PbSn (space group R-3m), -3% biaxial strain in the (10-10) plane | DFT (PBE) | volume 30 Å³/atom
trigonal ZrSi₃C₂Ge₂ (space group P3m1) | DFT (PBE) | formation energy 0.1 eV/atom
tetragonal lead zirconate (space group P4mm) | DFT (LDA) | calculated band gap 2.1 eV
trigonal scandium titanium nitride (Sc₅TiN₆) (space group P3̄m1) | DFT (r2SCAN) | density of states within about 0.4 eV of the Fermi level 0.137 states/eV per atom